First-principles data

Zr₂Nb₃C₂N₃ (space group R3m, #160), under biaxial strain of -2% in the (11-20) plane by DFT-r2SCAN → atomic volume 11.2 Å^3/atom
Sn₂PbSeTe₂ (space group P3m1, #156) by AM05 → atomic volume 30.3 Å^3/atom
titanium niobium nitride (Ti₃NbN₄) (space group P4/mmm, #123) by GFN1-xTB (tight binding) → atomic volume 8.6 Å^3/atom
lead mercury sulfide (PbHgS₂) (space group Amm2, #38) by rev-vdW-DF2 → formation energy -0.28 eV per atom
Ru2CoNi2Si10 (space group R3m), at 4 GPa by SCAN → electronic density of states near the Fermi level (within about 0.4 eV) 0.306 states/eV per atom
Y-Zn compound YZn (space group Pm-3m, #221), cell parameters taken from YCu by DFT-PBE (remark: without LO-TO splitting) → top zone-centre optical mode 161 cm^-1
AuCuO4 (space group Amm2), at 4 GPa by PBE+D3(BJ) → electronic density of states near the Fermi level (within about 0.2 eV) 0.598 states/eV per atom
CuAu-ordered Ga2AsP (space group P-4m2), +1% biaxial strain in the (001) plane by rSCAN → E_strained − E_unstrained 1.754 meV/atom, average in-plane normal stress (+ tensile, − compressive) 1.333 GPa